Simulation summary

Crystal & Symmetry & System & Method & Result \\
\hline
SnSbSe & Pmn2$_1$ & - & PBEsol & DOS near E$_F$ (about ±0.2 eV) 0.424 states/eV per atom; Hill-averaged shear modulus G$_H$ 10.67 GPa; VRH-averaged elastic modulus E 29.60 GPa; orientationally averaged unscreened plasma frequency 3.439 eV; direction-averaged ρλ 24.47 10⁻¹⁶ Ω m²; ν$_{VRH}$ 0.387 \\
Cd3HgS3Se & R3m & - & Stillinger-Weber (force field) & lowest zone-center optical phonon frequency (negative if imaginary) 95.24 1/cm \\
RuIr2Ag & P3m1 & - & PBEsol & bulk elastic modulus 269 GPa \\
NiAuAgIn$_2$ & P3m1 & - & PBEsol & lowest zone-center optical phonon frequency (negative if imaginary) 61.99 1/cm \\
TaFeNi$_2$ & I4/mmm & - & PBEsol & atomic volume 12.0 Å3/atom \\
Sc$_2$GaP & Cmcm & - & HISS & theoretical bandgap energy 0.00 eV \\
CuSnSbTe & R3m & - & HSE06 & lowest zone-center optical phonon frequency (negative if imaginary) 36.12 1/cm \\
Hg3Se2Te & P3m1 & - & Stillinger-Weber (force field) & Hill-averaged shear modulus G$_H$ 16.51 GPa; VRH-averaged elastic modulus E 44.37 GPa; elastic stiffness constant C$_{11}$ 70.58 GPa; elastic stiffness constant C$_{12}$ 36.43 GPa; elastic stiffness constant C$_{13}$ 34.39 GPa; elastic stiffness constant C$_{33}$ 75.52 GPa \\
Ba$_2$Y$_2$LiAg$_3$ & I4mm & uniaxial strain ε = -0.5% along [001] & r2SCAN & mean transverse normal strain 0.148 % \\
BaMgAg$_2$In & I$\bar{4}$m2 & - & PET-MAD-S 1.6 (machine-learned potential) & lowest zone-center optical phonon frequency (negative if imaginary) 71.81 1/cm \\
TiHf$_2$Ga & P4/mmm & in the unit cell of TiNb$_2$Ga & HSE06 & theoretical bandgap energy 0.00 eV \\
CsSrBiBr$_6$ & P312 & - & PBEsol & bulk elastic modulus 9 GPa \\
YGe$_2$TaO$_8$ & I$\bar{4}$ & - & HSE06 & m$_e$* 1.53 m_0 \\
ordered W$_{0.75}$Mo$_{0.25}$Se$_{0.5}$Te$_{1.5}$ & P3m1 & - & rVV10 & E$_f$ -0.12 eV atom⁻¹ \\
Ta$_2$Al$_3$ & C2/m & - & PBEsol & DOS near E$_F$ (about ±0.2 eV) 0.439 states/eV per atom; orientationally averaged unscreened plasma frequency 3.943 eV; direction-averaged ρλ 16.18 10⁻¹⁶ Ω m² \\
LaAu5 & F-43m & - & PET-MAD-S 1.6 (machine-learned potential) & bulk elastic modulus 111 GPa \\